Calculated properties

At the r2SCAN level, La₂Ag₂Zn₃ (No. 12) shows a width of hyperbolic range of 0.00 eV and a mean interband ε2 from 800 to 2500 nm of 54.
According to r2SCAN, CaLa₂CoSn (No. 123) has a width of hyperbolic range of 0.00 eV and a mean interband ε2 from 800 to 2500 nm of 34.
At the r2SCAN level, Sr₂Pt₃ZnSi₄ (No. 115) shows a width of hyperbolic range of 0.00 eV and a mean interband ε2 from 800 to 2500 nm of 30.
According to r2SCAN, BaCu₂Ga₂ (No. 15) has a width of hyperbolic range of 0.00 eV and a mean interband ε2 from 800 to 2500 nm of 33.
According to r2SCAN, La2Cu3Ga (Imm2) has a width of hyperbolic range of 0.00 eV and a mean interband ε2 from 800 to 2500 nm of 49.
According to r2SCAN, Y₄Ag₃In₂ (No. 12) has a width of hyperbolic range of 0.00 eV and a mean interband ε2 from 800 to 2500 nm of 33.
According to r2SCAN, Sc₂Ni₂Zn (No. 15) has a width of hyperbolic range of 0.00 eV and a mean interband ε2 from 800 to 2500 nm of 41.
At the r2SCAN level, Ta₅Mo₄ (No. 164) shows a width of hyperbolic range of 0.00 eV and a mean interband ε2 from 800 to 2500 nm of 34.